Calculated properties

RPBE gives Cu (Fm3̄m) (pure shear stress on the (111) plane in the [1̄1̄2] direction) (remark: not checked against measurements; in r2SCAN an instability sets in before the peak) a shear strain (engineering) at peak stress of 28 %. RPBE gives ZrB₂ (P6/mmm) (AlB₂-type crystal, [0001] shear loading on (112̄0), cell otherwise free to relax) (remark: not checked against measurements; in r2SCAN an instability sets in before the peak) a shear strain (engineering) at peak stress of 28 %. GGA-PBEsol gives La2O3 (P-3m1) (A-type structure, in shear on (10-11) along [-12-10], other stresses relaxed) (remark: not checked against measurements; the indices depend on the axes' setting, which may be turned 180° about c from the usual one) a shear strain (engineering) at peak stress of 28 %. RPBE gives InP (F4̄3m) (pure shear stress on the (111) plane in the [1̄1̄2] direction) (remark: not checked against measurements; in r2SCAN an instability sets in before the peak) a shear strain (engineering) at peak stress of 31.5 %. GGA-PBEsol gives Ir (Fm-3m) (in shear on (111) along [11-2], other stresses relaxed) (remark: not checked against measurements; in r2SCAN an instability sets in before the peak) a shear strain (engineering) at peak stress of 15.3 %. GGA-PBEsol predicts that Au (Fm3̄m) (pure shear stress on the (001) plane in the [100] direction) (remark: not checked against measurements; so low a stress is rough, and there may be a later peak) has a shear strain (engineering) at peak stress of 6.1 %. GGA-PBEsol predicts that GaN (P6₃mc) (wurtzite-type, sheared along [112̄3̄] on (112̄2) with the remaining stresses relaxed to zero) (remark: not checked against measurements) has a shear strain (engineering) at peak stress of 23.2 %. RPBE gives TiBaO₃ (P4mm) (tetragonal perovskite structure, in shear on (010) along [100], other stresses relaxed) (remark: not checked against measurements; in r2SCAN the structure is unstable, or nearly so, even before it's strained; earlier instabilities weren't tested) a shear strain (engineering) at peak stress of 24.5 %. RPBE predicts that AlAs (F4̄3m) (pure shear stress on the (111) plane in the [112̄] direction) (remark: not checked against measurements; another distortion may set in much earlier) has a shear strain (engineering) at peak stress of 35 %. r2SCAN meta-GGA predicts that Al (Fm3̄m) (pure shear stress on the (111) plane in the [1̄1̄2] direction) (remark: not checked against measurements; in r2SCAN an instability sets in before the peak) has a shear strain (engineering) at peak stress of 22.6 %. GGA-PBEsol gives AlRu (Pm3̄m) (pure shear stress on the (110) plane in the [11̄0] direction) (remark: not checked against measurements) a shear strain (engineering) at peak stress of 22.3 %. RPBE gives ZnO (P6₃mc) (wurtzite-type, sheared along [11̄00] on (0001) with the remaining stresses relaxed to zero) (remark: not checked against measurements) a shear strain (engineering) at peak stress of 33.5 %. r2SCAN meta-GGA gives W (Im3̄m) (pure shear stress on the (112) plane in the [1̄1̄1] direction) (remark: not checked against measurements) a shear strain (engineering) at peak stress of 17.5 %. RPBE predicts that TaLiO₃ (R3c) (LiNbO₃-type crystal, [11̄00] shear loading on (112̄0), cell otherwise free to relax) (remark: not checked against measurements; in r2SCAN an instability sets in before the peak) has a shear strain (engineering) at peak stress of 13 %. RPBE predicts that Ni (Fm-3m) (in shear on (110) along [1-10], other stresses relaxed) (remark: not checked against measurements) has a shear strain (engineering) at peak stress of 17.5 %. RPBE gives TaN (Fm-3m) (in shear on (001) along [110], other stresses relaxed) (remark: not checked against measurements; in r2SCAN the structure is unstable, or nearly so, even before it's strained; another distortion may set in much earlier; earlier instabilities weren't tested) a shear strain (engineering) at peak stress of 38.5 %. RPBE gives Si (Fd-3m) (in shear on (001) along [110], other stresses relaxed) (remark: not checked against measurements) a shear strain (engineering) at peak stress of 26.8 %. RPBE predicts that WSi₂ (I4/mmm) (C11b phase, pure shear stress on the (001) plane in the [100] direction) (remark: not checked against measurements; in r2SCAN an instability sets in before the peak) has a shear strain (engineering) at peak stress of 25.4 %. GGA-PBEsol predicts that NiSi (Pnma) (MnP-type structure, axes b < a < c, in shear on (100) along [010], other stresses relaxed) (remark: not checked against measurements; not well converged with the k-mesh, so an early peak may not be real) has a shear strain (engineering) at peak stress of 10.5 %. r2SCAN meta-GGA predicts that Mo (Im3̄m) (pure shear stress on the (123) plane in the [1̄1̄1] direction) (remark: not checked against measurements) has a shear strain (engineering) at peak stress of 17.5 %.